Formula; Case; Theory; Remark; Result
MgO (magnesium oxide); Li replacing Mg, charge 0, spin 1/2, about C4v symmetry, nucleus: Li with 6 O at 1.97 to 2.30 Å, part of the defect, 2.3 Å from the atom with the most spin; HSE; HSE06, which gave the structure, may spread the hole too far; "isotropic ⁷Li hyperfine coupling a -5.88 MHz; axial ⁷Li hyperfine coupling b (A∥ = a + 2b) 1.86 MHz; quadrupole coupling eQVzz/h of ⁷Li -0.03 MHz; net spin on the atom (in its Voronoi cell) -0.002 electrons; net s spin on the atom (in its PAW sphere) -0.001 electrons; net p spin on the atom (in its PAW sphere) -0.001 electrons"
GaN (gallium nitride); P–Li complex (P_N–Li_Ga), charge +1, spin 1/2, about C1 symmetry, nucleus: Li with 3 N at 1.88 to 2.00 Å, 1 P at 2.28 Å and 3 Ga at 2.49 to 2.72 Å, part of the defect, 2.28 Å from the atom with the most spin; PBEsol on HSE06 geometries; this charge is never the stable one; "isotropic ⁷Li hyperfine coupling a 13.9 MHz; axial ⁷Li hyperfine coupling b (A∥ = a + 2b) 0.83 MHz; quadrupole coupling eQVzz/h of ⁷Li -0.39 MHz; net spin on the atom (in its Voronoi cell) 0.021 electrons"
AlN (aluminum nitride); Li–Ga complex (Li_Al–Ga_Al), charge -1, spin 1/2, about Cs symmetry, nucleus: Li with 4 N at 1.95 to 2.36 Å, part of the defect, 2.36 Å from the atom with the most spin; r2SCAN on HSE06 geometries; -; "isotropic ⁷Li hyperfine coupling a -6.24 MHz; axial ⁷Li hyperfine coupling b (A∥ = a + 2b) 2.27 MHz; quadrupole coupling eQVzz/h of ⁷Li -0.40 MHz; net spin on the atom (in its Voronoi cell) 0.016 electrons"